First-principles data

At the r2SCAN + T-matrix and Boltzmann transport level, the Pd$_\text{Al}$ defect in aluminum nitride (direction-averaged, q = -3, n$_{def}$ = 1e20 cm⁻³, carrier-phonon scattering not included) (remark: this method missed its lab check on dopants that give free carriers; the defect's scattering is probably a little low) shows a lattice thermal conductivity suppression (1 − κ$_{L}$/κ$_{L}$,0) at room temperature of 73 % and a 300 K thermal resistivity rise due to defects of 8.0 m K/kW. According to HSE06 (partly with r2SCAN force constants) + T-matrix and Boltzmann transport, Re on Ga's site in wurtzite GaN (P63mc) (charge +2, 2 unpaired electrons, no free-carrier scattering, 1e20 defects/cm³, averaged over directions) (remark: the same calculation in r2SCAN missed its lab check on dopants that give free carriers; the defect's scattering is probably a little low; leaves out scattering by the defect's spin or reorientation; from a small supercell, whose images affect the defect strongly) has a lattice thermal conductivity suppression (1 − κ$_{L}$/κ$_{L}$,0) at room temperature of 62 % and a 300 K thermal resistivity rise due to defects of 6.8 m K/kW. At the PBEsol (partly with r2SCAN force constants) + T-matrix and Boltzmann transport level, interstitial P in MgO (Fm-3m) (charge -1, no free-carrier scattering, 1e20 defects/cm³) (remark: the same calculation in r2SCAN missed its lab check on dopants that give free carriers; the defect's scattering is probably a little low) shows a lattice thermal conductivity suppression (1 − κ$_{L}$/κ$_{L}$,0) at room temperature of 42 % and a 300 K thermal resistivity rise due to defects of 14 m K/kW. At the HSE06 (partly with r2SCAN force constants) + T-matrix and Boltzmann transport level, the C$_\text{i}$ defect in gallium(III) arsenide (charge q = 0, 2S = 2, n$_{def}$ = 1×10²⁰ cm⁻³) (remark: the same calculation in r2SCAN missed its lab check; leaves out scattering by the defect's spin or reorientation; from a small supercell, whose images affect the defect strongly; rough, as an atom is too loosely held to be harmonic) shows a lattice thermal conductivity suppression (1 − κ$_{L}$/κ$_{L}$,0) at room temperature of 40 % and a 300 K thermal resistivity rise due to defects of 15 m K/kW.